crystal	case	theory	remark	result
Si(100) (2×1) reconstructed surface with every dimer atom capped by one H	reaction C4H10O3P* + H2O → BuPO3H2 + OH* at a full inhibitor layer of butylphosphonic acid (bound by BuPO3H2 + H* → PC4H10O3* + H2; 5.1 per nm²), 1.18 nm² cell, gas at 10 Pa	transition-state theory on ωB97M-V//r2SCAN+rVV10	r2SCAN+rVV10 missed its lab check on layers' densities and losses	Arrhenius activation energy of the surface reaction starting from the adsorbed state at 250 °C 1.13 eV; log10 of the first-order rate constant for reaction of the adsorbed species, in s⁻¹, at 250 °C 1.1; log10(k_rev/s⁻¹) at 250 °C 0.4; kB T² d ln k_des/dT for the gaseous product at 250 °C 1.25 eV; log10 k_des (k_des in s⁻¹) for the gaseous product at 250 °C 8.8; log10 of the reactive sticking probability at 250 °C -11.7
methylated amorphous SiO2 (a model of SiOCH), with 2.8 Si-CH3 and 1.4 OH per nm², carrying the product of O-H* + CoCp2 → O-Co(C5H5)* + CpH	reaction Co(C5H5)* + H2 → CoH* + CpH, 1.45 nm² cell, gas at 10 Pa	transition-state theory on ωB97M-V//r2SCAN+rVV10	not checked against measurements; a spin crossing wasn't calculated; one patch of a glass that a learned potential made; the precursor's own reaction is doubtful; the slab may have a lower form	Arrhenius activation energy of the surface reaction starting from the adsorbed state at 250 °C 0.96 eV; log10 of the first-order rate constant for reaction of the adsorbed species, in s⁻¹, at 250 °C 2.8; log10(k_rev/s⁻¹) at 250 °C 10.1; log10 of the forward rate per site in s⁻¹ at 250 °C, ignoring the reverse reaction -10.9
bare Ru(10-10)	reaction Hf(NMe2)4 → C8H23HfN4* + H* (by C-H scission; Hf(NMe2)4 = tetrakis(dimethylamido)hafnium), 0.92 nm² cell, gas at 10 Pa	transition-state theory on optB88-vdW//r2SCAN+rVV10	r2SCAN+rVV10 missed its lab check on sticking probabilities; crowded by its periodic images; its electronic state is in doubt; r2SCAN+rVV10's magnetism here may be an artefact	Arrhenius activation energy of the surface reaction starting from the adsorbed state at 250 °C 0.24 eV; log10 of the first-order rate constant for reaction of the adsorbed species, in s⁻¹, at 250 °C 10.6; log10(k_rev/s⁻¹) at 250 °C 5.8; log10 of the reactive sticking probability at 250 °C 0.0
clean copper (111) surface	reaction RuO4 → RuO3* + O* at a full inhibitor layer of isopropanol (bound by iPrOH → C3H7O* + ½ H2; 3.4 per nm²), 1.48 nm² cell, gas at 10 Pa	transition-state theory on rev-vdW-DF2//r2SCAN+rVV10	not checked against measurements; the inhibitors move aside, over an unknown barrier; with estimated vibrations	Arrhenius activation energy of the surface reaction starting from the adsorbed state at 250 °C 0.93 eV; log10 of the first-order rate constant for reaction of the adsorbed species, in s⁻¹, at 250 °C 4.2; log10(k_rev/s⁻¹) at 250 °C 6.4; log10 of the forward rate per site in s⁻¹ at 250 °C, ignoring the reverse reaction 3.9
a-MoO3 surface (4.1 OH nm⁻²) representing the native oxide of molybdenum	reaction C4H10O3P* + H2 → BuPO3H2 + H* at a full inhibitor layer of butylphosphonic acid (bound by BuPO3H2 + OH* → PC4H10O3* + H2O; 3.4 per nm²), 1.46 nm² cell, gas at 10 Pa	transition-state theory on HSE06-D3(BJ)//r2SCAN+rVV10	r2SCAN+rVV10 missed its lab check on layers' densities and losses; an upper limit; from a constrained structure, not a true saddle; one patch of a glass that a learned potential made; the reference surface relaxed to a lower form; with estimated vibrations	Arrhenius activation energy of the surface reaction starting from the adsorbed state at 250 °C 1.32 eV; log10 of the first-order rate constant for reaction of the adsorbed species, in s⁻¹, at 250 °C -1.1; log10 of the reactive sticking probability at 250 °C -13.9
clean tungsten (110) surface	reaction HfCl4 → HfCl3* + Cl* at a full inhibitor layer of ethanethiol (bound by EtSH → C2H5S* + ½ H2; 6.1 per nm²), less one molecule per cell,, 1.48 nm² cell, gas at 10 Pa	transition-state theory on rev-vdW-DF2//r2SCAN+rVV10	not checked against measurements; from a constrained structure, not a true saddle; the top may be a constrained point on the way into the layer; the top of the way in, as none of the reaction's own was located; with estimated vibrations	Arrhenius activation energy of the surface reaction starting from the adsorbed state at 250 °C 0.30 eV; log10 of the first-order rate constant for reaction of the adsorbed species, in s⁻¹, at 250 °C 8.8; log10(k_rev/s⁻¹) at 250 °C 1.8; log10 of the forward rate per site in s⁻¹ at 250 °C, ignoring the reverse reaction -1.4
unpassivated a-HfO2 slab without adsorbates	reaction Ru(dmbd)(CO)3 → Ru(dmbd)(CO)2* + CO (Ru(dmbd)(CO)3 = tricarbonyl(2,3-dimethylbutadiene)ruthenium), 1.19 nm² cell, gas at 10 Pa	transition-state theory on r2SCAN+rVV10	this method missed its lab check on sticking probabilities; a lower path may exist; one patch of a glass that a learned potential made	Arrhenius activation energy of the surface reaction starting from the adsorbed state at 250 °C 1.31 eV; log10 of the forward prefactor in s⁻¹ at 250 °C, with the adsorbed state as the initial state 12.1; log10 of the first-order rate constant for reaction of the adsorbed species, in s⁻¹, at 250 °C -0.5; log10(k_rev/s⁻¹) at 250 °C 9.3; log10 of the reactive sticking probability at 250 °C -7.1
clean molybdenum (110) surface	reaction Ru(acac)2(CO)2 → C12H13O6Ru* + H* (by C-H scission; Ru(acac)2(CO)2 = bis(acetylacetonato)dicarbonylruthenium), 1.54 nm² cell, gas at 10 Pa	transition-state theory on optB88-vdW//r2SCAN+rVV10	r2SCAN+rVV10 missed its lab check on sticking probabilities; a lower path may exist; the adsorbed molecule has a nearly broken bond; with estimated vibrations	Arrhenius activation energy of the surface reaction starting from the adsorbed state at 250 °C 0.53 eV; log10 of the first-order rate constant for reaction of the adsorbed species, in s⁻¹, at 250 °C 6.8